Simulation summary

Formula	Symmetry	System	Functional	Remark	Result
Sc4FeTe	C2/c	(001) surface, 5.1 Å film	HSE06	-	theoretical energy gap 0.00 eV
Ag2Al	P4/nmm	-	OFR2	doubtful	density of states N(E) averaged over approximately EF ± 0.2 eV 0.303 states/eV per atom
CrCaF5	C2/c, no. 15	-	r2SCAN+rVV10	-	highest spin moment of any atom 2.519 Bohr magnetons
Al2Ga3InN6	P31m, no. 157	neutral vacancy on the nitrogen sublattice (next to 2 Al, 1 Ga and 1 In), supercell size: 36 atoms	r²SCAN	-	theoretical maximum gap around the Fermi energy 1.856 eV; theoretical HOMO-LUMO gap 0.330 eV
Zn3Pt2Sc	P6/mmm, no. 191	neutral scandium on the zinc site, 36-atom cell, chemical potentials of the pure elements	SCAN+rVV10	doubtful: it includes the strain energy of another functional's geometry	defect formation enthalpy ΔHf -0.61 eV
Ti3Fe8Pt	P3m1	neutral Ti-on-Fe antisite (site 2 of 4), 36-atom cell	PBEsol	-	density of states N(E) averaged over approximately EF ± 0.4 eV 1.173 states/eV per atom; spin polarisation in the vicinity of the Fermi level -11.31 %; total magnetic moment per cell 21.85 Bohr magnetons; highest spin moment of any atom 1.351 Bohr magnetons
CaV2O6 (calcium metavanadate)	C2/c, no. 15	tin substituting for vanadium, 1/8 substitution	r²SCAN	-	total magnetic moment per cell 1 Bohr magnetons; highest spin moment of any atom 0.807 Bohr magnetons
InGa4BAs6	P-4m2	Sn substituting for In, 1 in 4	PBEsol	-	substitutional energy 0.69 eV
InZnPd2	P4/mmm, no. 123	silicon substituting for indium, 1/8 substitution	PBEsol	-	density of states N(E) averaged over approximately EF ± 0.4 eV 0.353 states/eV per atom
karelianite (vanadium trioxide)	-	phosphorus substituting for oxygen, 1/24 substitution	r²SCAN	doubtful	highest spin moment of any atom 1.598 Bohr magnetons
CrVO4-type InPO4	Cmcm	Tl substituting for In, 1 in 6	PBEsol	-	substitutional energy 2.55 eV
Al5Ni	P-3m1, no. 164	-	MEAM (force field)	-	mean atomic volume 15.3 Å³/atom
Ni2AgSn	Ama2	(100) surface, 6.6 Å film	r²SCAN	-	⟨dNN⟩ 2.582 angstrom; extent of the slab's atomic coordinates along the surface normal 5.014 angstrom; separation of the closest pair of atoms 2.458 angstrom
In2Te3	P1	sheet, 3 layers	LDA	doubtful	E_vac − E_VBM 5.46 eV
Ga4NiCo2Ir(10-10) surface	R-3m, no. 166	film thickness 4.7 Å	PBEsol	-	WF 4.64 eV
Al2Sr3Ge2(010) surface	Immm, no. 71	film thickness 7.2 Å	r2SCAN+rVV10	-	WF 3.43 eV